[r2SCAN] BaMnNiP2 (space group P4/nmm): formation enthalpy = -0.96 eV/atom
[r2SCAN+rVV10] BaAg4Sn2Sb2 (space group I4/mmm): formation enthalpy = -0.23 eV/atom
[r2SCAN] Na2S (space group P42/mnm): formation enthalpy = -1.17 eV/atom; vs experiment: Na2S (Fm-3m): formation enthalpy -364.8 kJ/mol (298 K)
[PBE] D019 Fe3Ga (space group P63/mmc): formation enthalpy = -0.11 eV/atom
[r2SCAN+rVV10] CdFe2Se4 (space group P222): formation enthalpy = -0.40 eV/atom
[HSEsol] RbCuZnTe2 (space group I-4m2): formation enthalpy = -0.68 eV/atom
[r2SCAN] ZnAl2Te4 (space group Cmc21): formation enthalpy = -0.57 eV/atom
[r2SCAN+rVV10] In2Al3SbAs4 (space group C2): formation enthalpy = -0.44 eV/atom
[r2SCAN+U] MnInBr3 (space group Pnma): formation enthalpy = -1.07 eV/atom
[r2SCAN] Sc3In (space group Pm-3m): formation enthalpy = -0.36 eV/atom
[PBE] Ag2Sn2Se3 (space group R-3m): formation enthalpy = -0.26 eV/atom
[r2SCAN+rVV10] WCoSi (space group Pnma): formation enthalpy = -0.32 eV/atom
[r2SCAN] Ce2Mn8Al9 (space group R-3m): formation enthalpy = -0.30 eV/atom
[r2SCAN+U] CuCrF5 (space group C2/c): formation enthalpy = -2.51 eV/atom
[r2SCAN+rVV10] NaLiBiSb (space group P212121): formation enthalpy = -0.37 eV/atom
[r2SCAN] PaCoAsH2 (space group P-6m2): formation enthalpy = -0.48 eV/atom